{"formula": "hexagonal In3PdIrTi3", "sg": "#174", "xc": "r2SCAN meta-GGA", "V/N [Å^3/atom]": 17.9}
{"formula": "EuCuScS3", "sg": "P21/m", "xc": "r2SCAN meta-GGA", "V/N [Å^3/atom]": 20.2}
{"formula": "Sn3AsP2", "sg": "I4/mmm", "xc": "r2SCAN meta-GGA", "V/N [Å^3/atom]": 22.2}
{"formula": "ZrNi5Al4", "sg": "P4/mmm", "xc": "r2SCAN meta-GGA", "V/N [Å^3/atom]": 12.6}
{"formula": "rhombohedral Pd13Cu3S7", "sg": "#160", "xc": "r2SCAN meta-GGA", "V/N [Å^3/atom]": 15.4}
{"formula": "Y3Ir2CuAl3", "sg": "P-62m", "xc": "r2SCAN meta-GGA", "V/N [Å^3/atom]": 18.9}
{"formula": "monoclinic UTl2Li2Se4", "sg": "#12", "xc": "r²SCAN+rVV10", "V/N [Å^3/atom]": 25.7}
{"formula": "NaPdH2", "sg": "P4/mmm", "xc": "r2SCAN meta-GGA", "V/N [Å^3/atom]": 10.8}
{"formula": "tetragonal CdCuLa2As2O2", "sg": "#115", "xc": "r2SCAN meta-GGA", "V/N [Å^3/atom]": 19.6}
{"formula": "tetragonal Li12Na2KRbSi4O16", "sg": "#87", "xc": "r2SCAN meta-GGA", "V/N [Å^3/atom]": 10.5}
{"formula": "monoclinic PtPd6Mo2", "sg": "#12", "xc": "r2SCAN meta-GGA", "V/N [Å^3/atom]": 14.9}
{"formula": "cubic VNb3", "sg": "#225", "xc": "r2SCAN meta-GGA", "V/N [Å^3/atom]": 17.2}